Task: estimate the DFT (LDA) result for ordered Sr0.5Ca0.5Co2GaB (space group C2) (remark: doubtful: it includes the strain energy of another functional's geometry).
Answer: excess enthalpy over a mechanical mixture of F222 SrCaCo4Ga4 and F222 SrCaCo4B4 108.0 meV per atom